Calculated properties

DFT-PBEsol run on TaMoGeSi3 in Amm2, biaxially strained by +0.75% in the (001) plane finished: unit-cell edge length a = 4.637 Å, b-axis length = 4.641 Å, lattice constant c = 8.028 Å, calculated density = 8.338 g cm⁻³, mean nearest-neighbour distance = 2.654 Å, minimum first-shell distance around Mo = 2.664 Å
DFT-PBE run on MgCdZn2O4 in Amm2 finished: largest O–ligand distance in the first coordination shell = 2.253 Å